Ba₃Sr(O₂)₄ (P2/c)
functional: r2SCAN+rVV10
volume: 15.9 Å³ per atom

Sr₃Ga₃Ge₂SbO₁₄ (P321)
functional: HSE06
calculated band gap: 5.05 eV